At the DFT-PBEsol level, a C atom occupying a P lattice site (site 1 of 3) in trigonal Ta5NbAs3P3 (space group P3m1, #156) (substitution level 1/9) shows a density of states N(E) averaged over approximately E_F ± 0.4 eV of 0.272 states/eV per atom.